BaHgOSe (P63mc) / r2SCAN+rVV10 / density: 7.13 g/cm³ / energy above competing phases: 78 meV/atom / cohesive energy: 3.73 eV/atom
rhombohedral ScSiS$_{3}$ (R$\bar{3}$, no. 148), without spin polarization / GGA-PBE / volume: 25 Å³/atom
Heusler Au$_{2}$TiIn / r²SCAN / formation energy: -0.3 eV/atom
NiCoF6 (R-3), start: HSE06 / spin-polarised G₀W₀@HSE06 / margin from the conduction edge up to the lowest empty d level by G0W0 from HSE06: 0.00 eV
YSnF7 (P21) / HSE / calculated band gap: 7.5 eV
B32O27S14 (P1) / r2SCAN+rVV10 / shear modulus: 38 GPa / Young's modulus: 93 GPa
orthorhombic Ca$_{2}$Mn$_{2}$O$_{5}$ (Pbam, no. 55) / r2SCAN+U / volume: 11 Å³/atom
orthorhombic K$_{2}$NiF$_{5}$ (Pbam, no. 55) / r2SCAN+U / formation energy: -2.5 eV/atom